Simulation summary

Compound & Space group & System & Functional & Remark & Result \\
\hline
CoCu$_2$O$_3$ & Cmmm, No. 65 & - & PBEsol & not the ground state & density of states N(E) averaged over approximately E$_F$ ± 0.2 eV 0.612 states/eV per atom; maximum local spin moment 2.518 μ_B \\
quaternary Heusler MnFeCoGa & F$\bar{4}$3m, No. 216 & (001) biaxial strain, ε = +1.5% & r2SCAN & - & density of states N(E) averaged over approximately E$_F$ ± 0.2 eV 0.673 states/eV per atom; mean carrier speed at the Fermi energy 3.358 10⁵ m/s; spin polarisation of the electronic states near the Fermi level -39.80 %; maximum local spin moment 3.212 μ_B; total energy per atom referenced to zero strain -19.48 meV/atom; half-trace of the in-plane stress tensor (compression negative) -6.410 GPa \\